Calculated properties

formula  symmetry  system  lab value  functional  remark  result
silicon monotelluride (SiTe)  R3m, rhombohedral  temperature: 300  -  r2SCAN+rVV10  without scattering by electrons  largest principal value of the r2SCAN BTE lattice thermal conductivity tensor at room temperature 7.31 W/(m·K); lattice contribution to the thermal conductivity at room temperature (directional average, single isotope per element, r2SCAN + BTE) 6.81 W/(m·K); κ_lat along the a axis at room temperature from the phonon Boltzmann equation in r2SCAN 7.31 W/(m·K); BTE-calculated b-direction phonon thermal conductivity κ_ph at room temperature in r2SCAN 7.31 W/(m·K); lattice thermal conductivity κ_L in the c direction at room temperature from the phonon BTE with the r2SCAN functional 5.36 W/(m·K)
Ga8SbAs7  F-43m  -  -  DFT (r2SCAN)  -  largest principal value of the r2SCAN BTE lattice thermal conductivity tensor at room temperature 27.86 W/(m·K)
Rb2Zn5As4  Cmcm, orthorhombic  -  -  DFT (r2SCAN)  -  largest principal value of the r2SCAN BTE lattice thermal conductivity tensor at room temperature 1.64 W/(m·K)
KInCr2O8  R-3  -  -  DFT (r2SCAN)  -  largest principal value of the r2SCAN BTE lattice thermal conductivity tensor at room temperature 1.77 W/(m·K); r2SCAN gain in phonon thermal conductivity at room temperature with all elements monoisotopic 0.3 %
Ho3GaO6  Cmc21  -  -  DFT (r2SCAN)  -  largest principal value of the r2SCAN BTE lattice thermal conductivity tensor at room temperature 7.51 W/(m·K)
CuAlSiSe4  I-4, tetragonal  temperature: 300  -  DFT (r2SCAN)  -  largest principal value of the r2SCAN BTE lattice thermal conductivity tensor at room temperature 7.21 W/(m·K); lattice contribution to the thermal conductivity at room temperature (directional average, single isotope per element, r2SCAN + BTE) 6.14 W/(m·K); four-phonon (4ph) share of scattering among the phonons responsible for heat transport at room temperature from the Peierls–Boltzmann equation in r2SCAN 8.9 %; Λ_50 at room temperature (phonon BTE, r2SCAN) 123.9 nm; κ_lat along the a axis at room temperature from the phonon Boltzmann equation in r2SCAN 5.46 W/(m·K); BTE-calculated b-direction phonon thermal conductivity κ_ph at room temperature in r2SCAN 5.46 W/(m·K)
AgZn2InTe4  I-4, tetragonal  temperature: 300  -  r2SCAN+rVV10  -  largest principal value of the r2SCAN BTE lattice thermal conductivity tensor at room temperature 3.89 W/(m·K); lattice contribution to the thermal conductivity at room temperature (directional average, single isotope per element, r2SCAN + BTE) 3.79 W/(m·K); four-phonon (4ph) share of scattering among the phonons responsible for heat transport at room temperature from the Peierls–Boltzmann equation in r2SCAN 21.8 %; Λ_50 at room temperature (phonon BTE, r2SCAN) 138.6 nm; κ_lat along the a axis at room temperature from the phonon Boltzmann equation in r2SCAN 3.89 W/(m·K); BTE-calculated b-direction phonon thermal conductivity κ_ph at room temperature in r2SCAN 3.89 W/(m·K)
antifluorite magnesium methanide  -  -  -  DFT (r2SCAN)  -  largest principal value of the r2SCAN BTE lattice thermal conductivity tensor at room temperature 30.70 W/(m·K)
PbS2  P63mc  -  -  r2SCAN+rVV10  -  largest principal value of the r2SCAN BTE lattice thermal conductivity tensor at room temperature 5.43 W/(m·K)
Na3CuO2  Ibam, orthorhombic  temperature: 300  -  DFT (r2SCAN)  -  largest principal value of the r2SCAN BTE lattice thermal conductivity tensor at room temperature 4.26 W/(m·K); lattice contribution to the thermal conductivity at room temperature (directional average, single isotope per element, r2SCAN + BTE) 3.85 W/(m·K); four-phonon (4ph) share of scattering among the phonons responsible for heat transport at room temperature from the Peierls–Boltzmann equation in r2SCAN 9.8 %; Λ_50 at room temperature (phonon BTE, r2SCAN) 17.7 nm; κ_lat along the a axis at room temperature from the phonon Boltzmann equation in r2SCAN 4.26 W/(m·K); BTE-calculated b-direction phonon thermal conductivity κ_ph at room temperature in r2SCAN 3.55 W/(m·K)
ZnZrN2  Pna2_1, orthorhombic  temperature: 300, grain: 20  -  DFT (r2SCAN)  -  largest principal value of the r2SCAN BTE lattice thermal conductivity tensor at room temperature 16.37 W/(m·K); lattice contribution to the thermal conductivity at room temperature (directional average, single isotope per element, r2SCAN + BTE) 15.26 W/(m·K); four-phonon (4ph) share of scattering among the phonons responsible for heat transport at room temperature from the Peierls–Boltzmann equation in r2SCAN 4.0 %; Λ_50 at room temperature (phonon BTE, r2SCAN) 62.2 nm; κ_lat along the a axis at room temperature from the phonon Boltzmann equation in r2SCAN 14.43 W/(m·K); BTE-calculated b-direction phonon thermal conductivity κ_ph at room temperature in r2SCAN 13.18 W/(m·K)
Cu2CdSnTe3Se  Cm, monoclinic  -  -  r2SCAN+rVV10  -  largest principal value of the r2SCAN BTE lattice thermal conductivity tensor at room temperature 4.64 W/(m·K)
double perovskite Ca2ScNbO6  -  -  -  DFT (r2SCAN)  -  largest principal value of the r2SCAN BTE lattice thermal conductivity tensor at room temperature 5.24 W/(m·K)
Mg5Se4S  Immm  -  -  DFT (r2SCAN)  -  largest principal value of the r2SCAN BTE lattice thermal conductivity tensor at room temperature 6.43 W/(m·K)
chalcopyrite cadmium tin diphosphide  -  -  -  DFT (r2SCAN)  -  largest principal value of the r2SCAN BTE lattice thermal conductivity tensor at room temperature 17.61 W/(m·K)
copper indium ditelluride (CuInTe2)  I-42d, tetragonal  temperature: 300  thermal conductivity 4.9 W/(m K) (chalcopyrite, 300 K)  r2SCAN+rVV10  -  largest principal value of the r2SCAN BTE lattice thermal conductivity tensor at room temperature 8.19 W/(m·K); lattice contribution to the thermal conductivity at room temperature (directional average, single isotope per element, r2SCAN + BTE) 8.23 W/(m·K); four-phonon (4ph) share of scattering among the phonons responsible for heat transport at room temperature from the Peierls–Boltzmann equation in r2SCAN 18.7 %; Λ_50 at room temperature (phonon BTE, r2SCAN) 139.1 nm; κ_lat along the a axis at room temperature from the phonon Boltzmann equation in r2SCAN 8.19 W/(m·K); BTE-calculated b-direction phonon thermal conductivity κ_ph at room temperature in r2SCAN 8.19 W/(m·K)
Ca2Nb2O7  P-1  -  -  DFT (r2SCAN)  -  largest principal value of the r2SCAN BTE lattice thermal conductivity tensor at room temperature 3.02 W/(m·K)
Al4SiC4  P63mc  -  -  DFT (r2SCAN)  -  largest principal value of the r2SCAN BTE lattice thermal conductivity tensor at room temperature 32.34 W/(m·K); r2SCAN gain in phonon thermal conductivity at room temperature with all elements monoisotopic 0.84 %
BeCdSn2P4  I-4  -  -  DFT (r2SCAN)  -  largest principal value of the r2SCAN BTE lattice thermal conductivity tensor at room temperature 18.53 W/(m·K); r2SCAN gain in phonon thermal conductivity at room temperature with all elements monoisotopic 7.5 %
alpha-bismuth trioxide  -  -  -  r2SCAN+rVV10  -  largest principal value of the r2SCAN BTE lattice thermal conductivity tensor at room temperature 2.56 W/(m·K)
BiScO4  P2/c, monoclinic  -  -  r2SCAN+rVV10  -  largest principal value of the r2SCAN BTE lattice thermal conductivity tensor at room temperature 12.56 W/(m·K)
ordered Mg0.75Cd0.25Te  P-43m, cubic  -  -  r2SCAN+rVV10  -  largest principal value of the r2SCAN BTE lattice thermal conductivity tensor at room temperature 6.62 W/(m·K)
Ga5P3Se3  Pmm2, orthorhombic  -  -  r2SCAN+rVV10  -  largest principal value of the r2SCAN BTE lattice thermal conductivity tensor at room temperature 17.55 W/(m·K)
SrLaInO4  Pca2_1, orthorhombic  -  -  DFT (r2SCAN)  -  largest principal value of the r2SCAN BTE lattice thermal conductivity tensor at room temperature 3.53 W/(m·K)
ZnInPS  R3m, rhombohedral  -  -  r2SCAN+rVV10  -  largest principal value of the r2SCAN BTE lattice thermal conductivity tensor at room temperature 17.05 W/(m·K)
zirconium triselenide (ZrSe3)  P2_1/m, monoclinic  -  -  r2SCAN+rVV10  -  largest principal value of the r2SCAN BTE lattice thermal conductivity tensor at room temperature 7.98 W/(m·K)
orthorhombic lutetium orthoaluminate  -  -  -  DFT (r2SCAN)  -  largest principal value of the r2SCAN BTE lattice thermal conductivity tensor at room temperature 11.55 W/(m·K)
Ga4SiSb2Se  I-42m, tetragonal  -  -  r2SCAN+rVV10  -  largest principal value of the r2SCAN BTE lattice thermal conductivity tensor at room temperature 10.37 W/(m·K)
Ru2Ge3  Pbcn, orthorhombic  -  -  DFT (r2SCAN)  -  largest principal value of the r2SCAN BTE lattice thermal conductivity tensor at room temperature 3.19 W/(m·K); ratio of polycrystalline to single-crystal lattice thermal conductivity for 50 nm grains at room temperature in r2SCAN 66.7 %
AgCuCdSiSe4  I-4  -  -  DFT (r2SCAN)  -  largest principal value of the r2SCAN BTE lattice thermal conductivity tensor at room temperature 1.24 W/(m·K)
K2MgGeTe4  I-42m  -  -  r2SCAN+rVV10  -  largest principal value of the r2SCAN BTE lattice thermal conductivity tensor at room temperature 2.12 W/(m·K)
AgInGeSe4  I-4  -  -  r2SCAN+rVV10  -  largest principal value of the r2SCAN BTE lattice thermal conductivity tensor at room temperature 2.35 W/(m·K)